{"compound": "orthorhombic Zn₂BeO₃", "space_group": "Imm2", "method": "DD-r2SCANH with spin-orbit coupling", "calculated band gap [eV]": 4.8}
{"compound": "tetragonal La₂CuCdPO₂Se", "space_group": "P4/nmm", "system": "temperature: 300", "method": "Boltzmann equation in PET-MAD, on a structure that the potential relaxed and DFT didn't", "mean lattice thermal conductivity at 300 K by the Boltzmann equation in a learned potential [W/(m K)]": 2.60, "lattice thermal conductivity in its best direction at 300 K by the Boltzmann equation in a learned potential [W/(m K)]": 3.52, "lattice thermal conductivity in its worst direction at 300 K by the Boltzmann equation in a learned potential [W/(m K)]": 0.75, "ratio of the best direction's lattice thermal conductivity to the worst's at 300 K by the Boltzmann equation in a learned potential": 4.69, "mean lattice thermal conductivity with one isotope of each element at 300 K by the Boltzmann equation in a learned potential [W/(m K)]": 2.62, "mean width of the phonons, as a share of their frequency, at 300 K by the Boltzmann equation in a learned potential [%]": 6.70}
{"compound": "tetragonal In₄S₅", "space_group": "I4/m", "method": "r2SCAN+rVV10", "volume [Å³ per atom]": 22}
{"compound": "tetragonal Sc₂Si₂O₇", "space_group": "P4₃2₁2", "method": "r2SCAN+rVV10", "density [g/cm³]": 3.67, "energy above competing phases [meV/atom]": 18, "cohesive energy [eV/atom]": 6.93, "experiment": "Sc2Si2O7 (thortveitite, C2/m): density 3.3 g/cm³"}